First-principles data

Formula & Symmetry & Method & Remark & Energy of mixing from NbB2 and NbC2 in the P63/mmc structure [meV/atom] \\
\hline
Nb4B7C & P-6m2 & PBEsol & doubtful: the cell and its end members may not have kept one structure & -10.38 \\